Simulation summary

r2SCAN predicts that brittle cleavage on a (111) plane containing an interstitial hydrogen layer in Rh (space group Fm-3m) (H sheet density 15.99 nm⁻² (1 per primitive in-plane cell), no net charge, cleaved between atomic layers 2.19 Å apart, then relaxed with H on the surface) has a work function φ (of the face with H) of 5.2 eV.

r2SCAN gives the (100) surface plane of NiSi (space group Pnma) (MnP-type structure (b < a < c), 15.3 Å slab relaxed in a 1×1 cell, cleaved between atomic planes 0.73 Å apart, Si-terminated on both sides) (remark: may depend on the slab's thickness) a work function φ of 4.9 eV. Experimentally, NiSi (Pnma) has a work function of 4.84 eV (approximate value).